DFT results

Q: What does rMS-RPBEl give for B₃CV₂W₂ in Cm, no. 8 (remark: doubtful: it includes the strain energy of another functional's geometry)?
A: The ΔH_f is -0.4 eV per atom.